DFT results

optB88-vdW predicts that monoclinic MgSe3Zn2 [No. 8] has a V/N of 24.5 Å³/atom.

r2SCAN meta-GGA gives rhombohedral As4Ga5Sb [No. 160] (at 6 GPa) a ΔV/V of -7.264 %.

DFT (PBEsol) predicts that cubic Cu2Sb [No. 225] has a lowest optical phonon frequency at Γ (imaginary shown as negative) of 120.4 cm^-1.

r2SCAN meta-GGA predicts that Ta3NbNi4Ga4 [P-43m] has a hole effective mass mh* harmonically averaged over directions of 0.229 m₀, a frequency of the highest optical mode at Γ in the computed cell of 284.3 cm^-1 and an energy of mixing ΔE_mix (reference states: TaNiGa and NbNiGa, both in space group F-43m) of -0.166 meV per atom.

DFT (PBEsol) gives tetragonal Ge2Ni2PdRu [No. 99] (remark: without LO-TO splitting) a highest Γ-point phonon frequency of 300 cm^-1.

rVV10 predicts that Mg2CdI6 [C2/m] (remark: without LO-TO splitting) has a highest Γ-point phonon frequency of 227 cm^-1.

HSE06 hybrid DFT gives rhombohedral Al2O3 [No. 160] (remark: doubtful: it includes the strain energy of another functional's geometry) a heat of formation of -3.09 eV/atom. In experiments on Al2O3 (phase not stated), the formation enthalpy is -1676 kJ/mol (298.15 K).

BEEF-vdW gives tetragonal AuCuIn4 [No. 123] a DOS near EF (about ±0.4 eV) of 0.377 states/eV per atom.

AM05 gives orthorhombic AuCsMgS2 [No. 67] (remark: doubtful) a hole effective mass mh* harmonically averaged over directions of 0.491 m₀.

r2SCAN meta-GGA predicts that rhombohedral F6NaOs [No. 166] has an electron band mass of 5.30 m₀.

PBEsol+D3(BJ) predicts that 4H-CSi [No. 186] (-3.6% biaxial strain parallel to (0001)) has a calculated energy band gap of 1.74 eV. When unstrained CSi (4H, P63mc) is measured, the band gap is 3.23 eV (300 K).

SevenNet-0 (machine-learned potential) predicts that LiSr2AgO4 [P4/mmm] has a lowest optical phonon frequency at Γ (imaginary shown as negative) of 85.54 cm^-1.